We ran MS0 on BeMg2Te5Zn2 (space group I-4m2, no. 119) and found that its calculated band gap is 2.28 eV.
When LuPb (space group I41/amd, no. 141) is calculated with rMS-RPBEl, the calculated band gap is 0.00 eV.
When HfMn2O8Te (space group Cmmm, no. 65) (AFM, alternating (001) planes) is calculated with ωB97X, the calculated band gap is 7.84 eV.
We ran DFT-PBEsol on Eu2O2Se (space group P-3m1, no. 164) (under uniaxial strain of +3% in the [11-20] direction) and found that its calculated band gap is 0.00 eV.
We ran DFT-PBEsol on GaInPt (space group P4/nmm, no. 129) and found that its calculated band gap is 0.00 eV.
When As4LaSc3Se4 (space group Pm, no. 6) (under biaxial strain of +0.75% in the (010) plane) is calculated with GW (G0W0 from r²SCAN), the calculated band gap is 0.41 eV.
When FeSe5TeV2 (space group Cm, no. 8) is calculated with DFT (LDA), the calculated band gap is 0.00 eV.
We ran HSE06+D3(BJ) on C22H2F10O2Se3 (space group P-1, no. 2) (remark: doubtful: the cell isn't fully relaxed) and found that its calculated band gap is 2.46 eV.
When AsCs2K2Mg4Sb3 (space group I4mm, no. 107) is calculated with HISS, the calculated band gap is 1.86 eV.
We ran DFT-PBEsol on Al5Ni2Ta (space group I4/mmm, no. 139) (at 6 GPa) and found that its calculated band gap is 0.00 eV.
When NiVO4 (space group P2/c) is calculated with BLYP, the calculated band gap is 0.00 eV.
When AlLu4Mg3 (space group P4/mmm, no. 123) ((001) in-plane biaxial strain of +2.4%, no out-of-plane cell relaxation) is calculated with r²SCAN+D3(BJ)+SOC, the calculated band gap is 0.00 eV.
We ran HSE06+D3(BJ) on CuO6Sn2Zn3 (space group P4mm, no. 99) (remark: doubtful: a missing or small moment may come from starting with too little spin, or none) and found that its calculated band gap is 0.00 eV.
We ran mBJ on LaScO2Se (space group Cmcm) (+3.6% uniaxial strain along [100], other dimensions held) and found that its calculated band gap is 2.72 eV.
When Co2HfSi2 (space group I4/mmm) (+1% uniaxial strain along [110]) is calculated with vdW-DF, the calculated band gap is 0.00 eV.
We ran hybrid DFT (HSE06) on Li3NaO4 (space group P1, no. 1) (Cm-type ordering) (remark: doubtful: the cells may differ in a second way, such as a distortion that only some of them made, so their differences needn't come from the stated change) and found that its calculated band gap is 4.24 eV.
When Mn3NiPt4 (space group Cmmm, no. 65) (under uniaxial strain of +3.6% in the [100] direction) is calculated with DFT (r2SCAN), the calculated band gap is 0.00 eV.
When Hg2MgSe6Zn3 (space group Pmm2, no. 25) (at 2 GPa) is calculated with DD-RSH-CAM, the calculated band gap is 1.56 eV.
When C22H8NiO6S12 (space group P21/c) (at 1.5 GPa) is calculated with rev-vdW-DF2, the calculated band gap is 0.58 eV.
When Ag2Cd2LaSb4Sc (space group P3m1, no. 156) is calculated with hybrid DFT (HSE06), the calculated band gap is 0.40 eV.
We ran AM05 on Hg5Se4Te (space group R3m) (+3% biaxial strain in the (0001) plane) and found that its calculated band gap is 0.00 eV.
We ran DFT-PBEsol on RbIBr2 (space group R-3m) (+2.4% uniaxial strain along [0001], other dimensions held) and found that its calculated band gap is 1.90 eV.
When Ga3P4Sb (space group P3m1, no. 156) is calculated with MS2, the calculated band gap is 0.00 eV.
We ran DFT (LDA) on HfNi2Si2 (space group I4/mmm) (+1% uniaxial strain along [110]) and found that its calculated band gap is 0.00 eV.